Simulation summary

LDA run on tetragonal FeCo5Cd2 in I4/mmm finished: heat of formation = 0.18 eV/atom
HSE06 run on rhombohedral Sc2Ge3S3Te3 in R3m (remark: doubtful: it includes the strain energy of another functional's geometry) finished: heat of formation = -0.74 eV/atom
HSE06 run on trigonal Ag4CuIn3 in P3m1 (remark: doubtful: it includes the strain energy of another functional's geometry) finished: heat of formation = 0.03 eV/atom
HSE06 run on rhombohedral LiSc2BiO6 in R3, R3 order with 12% unlike pairs finished: heat of formation = -2.34 eV/atom
LAK run on tetragonal Hf3Sb4 in I4/mmm (remark: doubtful: it includes the strain energy of another functional's geometry) finished: heat of formation = -0.29 eV/atom
MACE-MPA-0 (machine-learned potential) run on tetragonal ZnB2O4 in I4/m finished: heat of formation = -2.14 eV/atom
optPBE-vdW run on orthorhombic Ca2LaPt2PdGa3 in Amm2 (remark: doubtful: it relaxed to a cell whose proportions differ from the given one's by over 8%) finished: heat of formation = -0.90 eV/atom
vdW-DF-C09 run on cubic CaSnF6 in Fm-3m finished: heat of formation = -3.10 eV/atom
r2SCAN run on tetragonal CrFe2Ru in I4/mmm (remark: doubtful: it includes the strain energy of another functional's geometry) finished: heat of formation = 0.27 eV/atom
r2SCAN run on monoclinic PdNb2O6 in C2/m finished: heat of formation = -2.25 eV/atom
PBEsol run on orthorhombic YB2C in Pmma finished: heat of formation = -0.50 eV/atom
PBEsol run on trigonal Ga3B3As4P2 in P3m1 finished: heat of formation = -0.03 eV/atom
HSE06+D3(BJ) run on orthorhombic LiC2N3 in Cmcm (remark: doubtful: it includes the strain energy of another functional's geometry) finished: heat of formation = -0.08 eV/atom
HSE06 run on rhombohedral MnAl2SnO6 in R3 finished: heat of formation = -2.41 eV/atom
SevenNet-l3i5 (machine-learned potential) run on monoclinic NiCo2Se4 in C2/m finished: heat of formation = -0.30 eV/atom
PBEsol run on tetragonal Ta4VMn5 in P4/mmm finished: heat of formation = -0.26 eV/atom